formula	space group	system	theory	remark	formation energy [eV/atom]	observed
Ta3Nb2Ru3	No. 65	-	WC	doubtful: it includes the strain energy of another functional's geometry	-0.26	-
MoPt3	No. 47	-	vdW-DF	-	-0.25	-
Li4MgP2	R-3m	-	DFT (r2SCAN)	-	-0.68	-
MnMo	P4/nmm	-	BEEF-vdW	not the ground state	0.11	-
Ta3Mo5	No. 44	-	PET-OMat-S (machine-learned potential)	-	-0.14	-
CaTa2O6 (calcium metatantalate)	No. 12	-	hybrid DFT (HSE06)	-	-3.12	-
Pb2FeH6	Fm-3m	-	optPBE-vdW	doubtful: it includes the strain energy of another functional's geometry	0.20	-
Rh6SnPb	No. 12	atomic ordering with C2/m symmetry	DFT (PBEsol)	-	-0.10	-
YNiLi	Pmma	-	MACE-MPA-0 (machine-learned potential)	doubtful: it relaxed to a cell whose proportions differ from the given one's by over 8%	-0.21	-
YInN2	No. 12	-	DFT (PBEsol)	-	-0.87	-
TiFeO3	R-3c	-	DFT (r2SCAN)	not the ground state	-2.27	TiFeO3 (R-3): formation enthalpy -1207.1 kJ/mol (298 K)
Pt4Ag2Se3S3	No. 156	-	DFT (PBEsol)	-	-0.32	-
Ba2CaF6	No. 139	-	DFT (r2SCAN)	-	-4.11	-
Cd8S6TeSe	No. 6	-	SevenNet-0 (machine-learned potential)	-	-0.61	-
Cu2ZnGeS4 (copper zinc germanium sulfide)	No. 1	-	DFT (PBEsol)	-	-0.48	-
Sc2MnGeO6	No. 146	-	BEEF-vdW	doubtful: it includes the strain energy of another functional's geometry	-2.57	-
ZrW2Se8	No. 164	-	r2SCAN+rVV10	doubtful: it includes the strain energy of another functional's geometry	-0.33	-
Mg2AgCl5	No. 63	-	optB88-vdW	doubtful: it includes the strain energy of another functional's geometry	-1.70	-
Mo2ZnC	No. 166	-	PET-OMAD-S (machine-learned potential)	-	-0.04	-
YScIn2N4	No. 119	-	DFT (r2SCAN)	-	-0.99	-
Pd2Zn3	No. 164	-	MACE-MPA-0 (machine-learned potential)	-	-0.38	-
TaNi6Si	No. 123	-	PET-OMat-S (machine-learned potential)	-	-0.38	-
Fr2AgBr6	No. 225	-	DFT (PBEsol)	-	-0.98	-
La2Ti2O7 (lanthanum dititanate)	No. 4	-	hybrid DFT (HSE06)	doubtful: it includes the strain energy of another functional's geometry	-3.50	-